First-principles data

At the HSE level, an H interstitial near the Al₂SiO₅/GaN(0001) interface (3.9 Å into the GaN from interface 1, the Ga face, (0001), of GaN against Al2SiO5, bonded to 1 N at charge +1, bonded to 3 Ga at charge -1, Fermi level at the VBM of GaN, against H2 molecules) (remark: one site in one model; the H stays a proton, with its electrons on the stack's own atoms; not checked against measurements) shows an E_f (q = 0) of 2.76 eV.
At the RPBE//rev-vdW-DF2 level, C₂H₅ adsorbed on Ru(0001) with a precoverage of 9.8 CO nm⁻² (1.02 nm² cell) (remark: the same calculation in rev-vdW-DF2 missed its lab check on clean surfaces) shows a ΔE_form (ref. CH₄(g) and H₂(g)) of 2.50 eV and a weakening of adsorption relative to the clean surface (positive if weaker) of 0.86 eV.
At the r²SCAN level, the Cl dopant at the O site of amorphous Ga-Zn-O with cation ratio Ga:Zn = 1:2 (at an O site originally bonded to Ga at 1.85 Å, Zn at 2.01 Å, Zn at 2.01 Å, Zn at 2.10 Å, Fermi level at the conduction band minimum, against ½Cl2 and ½O2) (remark: a learned potential made the glass; not checked against measurements; one site in one model; may include the glass's own relaxation; includes a lasting rearrangement of the glass) shows an E_f (q = +1) of 1.46 eV.
At the DD-PBE0 level, one water molecule incorporated either molecularly or dissociatively (two OH) in amorphous InGaO of composition In:Ga = 1:5 (at a site beside a void where it rests at charge 0 as two hydroxyls, with O bonded to Ga at 1.92 Å, In at 2.15 Å, and O bonded to Ga at 1.95 Å, In at 2.18 Å, Fermi level at the conduction band minimum, against water vapour) (remark: a learned potential made the glass; not checked against measurements, and a related check on crystals missed; without dispersion; one site in one model; includes a lasting rearrangement of the glass) shows an E_f (q = 0) of -0.66 eV.
At the HISS level, Au on Si's site near the interface of pseudomorphic Si0.75Ge0.25 on Si(001) (2.1 Å into the Si0.75Ge0.25 from interface 1, at a site bonded to 4 Si, Fermi level at the VBM of Si0.75Ge0.25, against fcc Au and Si) (remark: one site in one model; a hybrid's energy for a metal is a doubtful reference; not checked against measurements) shows an E_f (q = +1) of 2.05 eV, an E_f (q = 0) of 2.20 eV, an E_f (q = -1) of 2.69 eV and an E_f (q = -2) of 3.80 eV.
According to optB88-vdW//rev-vdW-DF2, TiF adsorbed on Al-terminated γ-TiAl(110) precovered with 17.5 Al per nm² (1.37 nm² cell) (remark: the same calculation in rev-vdW-DF2 missed its lab check on clean surfaces) has a formation energy w.r.t. Ti(s) + HF(g) + H₂(g) of -1.72 eV and a weakening of adsorption relative to the clean surface (positive if weaker) of 0.02 eV.
According to rev-vdW-DF2, atomic H adsorbed on Si-terminated NiSi2(111) precovered with 15.6 Ni per nm² (1.15 nm² cell) (remark: this method missed its lab check on clean surfaces) has a reaction energy of formation from gaseous H₂ of 0.03 eV and a weakening of adsorption relative to the clean surface (positive if weaker) of 0.31 eV.
At the HISS level, O at an interstitial site in amorphous In-Ga-Zn oxide (In:Ga:Zn = 2:1:3 at. ratio) (at a site where it rests at charge 0 as a peroxide ion, with O bonded to Zn at 2.01 Å, Ga at 2.13 Å, Zn at 2.39 Å, and O bonded to Zn at 1.98 Å, Zn at 2.09 Å, In at 2.50 Å, Fermi level at the conduction band minimum, against ½O2) (remark: a learned potential made the glass; not checked against measurements, and a related check on crystals missed; one site in one model) shows an E_f (q = 0) of 0.48 eV.
According to HISS, near-interfacial O_i defect in an a-HfO₂/a-InGaZnO₄ stack (6.9 Å into the amorphous InGaZnO4 from interface 2, bonded to 1 In + 1 O + 1 Zn at charge 0, bonded to 1 Ga + 3 Zn at charge -2, Fermi level at the VBM of amorphous InGaZnO4, against O2 molecules) (remark: one site in one model; not checked against measurements) has an E_f (q = 0) of 0.90 eV.
At the HSE level, an interstitial O₂ molecule in amorphous In-Ga-Zn oxide (In:Ga:Zn = 1:1:2) (at a site beside a void where it rests at charge 0 as a triplet O2 molecule, with O bonded to no metal, and O bonded to no metal, Fermi level at the conduction band minimum, against O2 gas) (remark: a learned potential made the glass; not checked against measurements, and a related check on crystals missed; without dispersion; one site in one model; includes a lasting rearrangement of the glass) shows an E_f (q = -1) of 0.52 eV and an E_f (q = -2) of 0.02 eV.
According to HISS, C interstitial near the interface of SiO₂ on the (0001) and (000-1) faces of 4H-SiC, model 3 (4.9 Å into the amorphous SiO2 from interface 1, the Si face, (0001), of 4H-SiC against SiO2, bonded to 1 O + 1 Si at charge +2, bonded to 1 O + 2 Si at charge -1, Fermi level at the VBM of 4H-SiC, against graphite) (remark: one site in one model; not checked against measurements) has an E_f (q = +1) of 4.45 eV.
At the HISS level, As-site Ga near the Al₂O₃/GaAs(001) interface with arsenic-terminated GaAs (3.4 Å into the GaAs from interface 2, the lower As-terminated (001) face of GaAs against Al2O3, at a site bonded to 4 Ga, Fermi level at the VBM of GaAs, against α-Ga and grey As) (remark: one site in one model; a hybrid's energy for a metal is a doubtful reference; not checked against measurements) shows an E_f (q = -1) of 2.96 eV and an E_f (q = -2) of 3.95 eV.
At the r²SCAN level, a Si vacancy near the interface of Al2O3 on Si(001) (4.6 Å into the Si from interface 1, the upper (001) face of Si against Al2O3, at a site bonded to 4 Si, Fermi level at the VBM of Si, against Si) (remark: one site in one model; a nearby site is lower; a lower state of another sort isn't counted; includes a wider rearrangement of the stack; not converged with the cell's size; not checked against measurements) shows an E_f (q = 0) of 3.23 eV and an E_f (q = -1) of 3.95 eV.
At the RPBE//rev-vdW-DF2 level, Al(CH₃) adsorbed on Al/Rh-terminated RhAl(110) precovered with 6.9 Al(CH₃) per nm² (1.01 nm² cell) (remark: the same calculation in rev-vdW-DF2 missed its lab check on clean surfaces) shows a formation energy w.r.t. Al(s) + CH₄(g) + H₂(g) of 0.85 eV and a weakening of adsorption relative to the clean surface (positive if weaker) of 1.49 eV.
According to r²SCAN+rVV10//rev-vdW-DF2, SiH₂Cl adsorbed on Si-terminated Mo₃Si(110) precovered with 14.8 F per nm² (1.35 nm² cell) (remark: the same calculation in rev-vdW-DF2 missed its lab check on clean surfaces; the surface itself rearranges; the layer rearranges into a lower form than its reference; the layer has a lower arrangement that the search missed; may include a further rebuilding of the surface) has a ΔE_form with SiH₄, HCl and H₂ gases as the energy reference of -0.90 eV and a weakening of adsorption relative to the clean surface (positive if weaker) of 1.12 eV.
At the r²SCAN+rVV10//rev-vdW-DF2 level, acac adsorbed on Al-terminated Ni2Al3(10-11) (acac: acetylacetonate) (remark: the same calculation in rev-vdW-DF2 missed its lab check) shows a ΔE_form with CH₄, H₂O and H₂ gases as the energy reference of 2.57 eV.